Computed values

At the SCAN+rVV10 level, ZnCdHg8S4Se6 [C222] (remark: doubtful: it includes the strain energy of another functional's geometry) shows an E_f of -0.3 eV per atom.
According to r2SCAN meta-GGA, Ni1 Pd3 Sb8 [No. 148] has a theoretical band gap of 0.0 eV.